TiPtSi2 [#31]; MACE-MPA-0 (machine-learned potential); lowest optical-branch frequency at the BZ center (negative for an imaginary mode) 64.71 cm⁻¹
NbV5Ga2 [#115]; BLYP (remark: doubtful: it includes the strain energy of another functional's geometry); mixing enthalpy with respect to Pm-3n V3Ga and Pm-3n Nb3Ga 19.12 meV per atom
tellurium dioxide, (001)-oriented slab, ca. 9 Å thick; HSE06@PBE; computed bandgap energy 3.68 eV
antimony arsenide [#160], C_{i}[0], 32-atom supercell; DFT-r2SCAN; greatest distance moved by any host atom 0.805 Å
BaSrBi4O8, nanosheet; DFT-PBE; E_f -1.69 eV per atom
TiPdSi2 [#26]; PET-OMat-S (machine-learned potential) (remark: without LO-TO splitting); ω_max(Γ) 420 cm⁻¹
MgCd3Zn4O8 [P3m1], neutral Zn interstitial, 32-atom cell, from the pure elements; PBE+D3(BJ) (remark: doubtful: it includes the strain energy of another functional's geometry); ΔEf 2.33 eV
molybdenum diselenide, nanosheet; DFT (LDA); E_vac − E_VBM 5.75 eV